crystal & space group & case & theory & remark & result \\
\hline
rutile GeO2 & P42/mnm & Pt on Ge's site, net spin 1 μB at charge +1 and 0 μB at charge 0 & DD-r²SCAN + one-dimensional multiphonon theory with HSE06 coupling & from an extrapolated curve; such values missed their lab check badly, and real capture can be far faster & direct multiphonon-emission cross section for valence-band hole capture at 300 K, q = 0 7e-15 cm² \\
wurtzite AlN & P63mc & Pd on Al's site, net spin 2 μB at charge +1 and 3 μB at charge 0 & HSE06 + one-dimensional multiphonon theory & such values missed their lab check badly, and real capture can be far faster & direct multiphonon-emission cross section for valence-band hole capture at 300 K, q = 0 2.6e-15 cm²; direct multiphonon-emission cross section for valence-band hole capture at 150 K, q = 0 2.6e-15 cm²; direct multiphonon-emission cross section for valence-band hole capture at 450 K, q = 0 3.1e-15 cm²; direct multiphonon hole capture coefficient at 300 K for the defect in charge state 0 2.4e-08 cm³/s; activation energy of the hole capture cross section near 300 K for charge state 0 0.01 eV \\
α-quartz SiO2 & P3221 & Ag on Si's site, net spin 1 μB at charge -2 and 0 μB at charge -3, in a metastable form at charge -2 & r²SCAN + one-dimensional multiphonon theory with HSE06 coupling & an unsure charge correction; one vibration describes it poorly; the repulsion is overstated; such values missed their lab check badly, and real capture can be far faster & σ$_n$ (direct multiphonon, 300 K, q = -2) 5e-23 cm² \\
beta-Ga2O3 & C2/m & Hf on Ga's site next to a vacancy of O, on the Ga site with 6 O neighbours at a mean 2.00 Å and the O site with 3 Ga neighbours at a mean 1.87 Å, net spin 1 μB at charge +2 and 0 μB at charge +1, in a metastable form at charge +2 & HISS + one-dimensional multiphonon theory with HSE06 coupling & one charge is never the lowest (negative U); the pair isn't bound at some charges; the host also self-traps holes; the repulsion is overstated; such values missed their lab check badly, and real capture can be far faster & direct multiphonon-emission cross section for valence-band hole capture at 300 K, q = +1 1.9e-21 cm² \\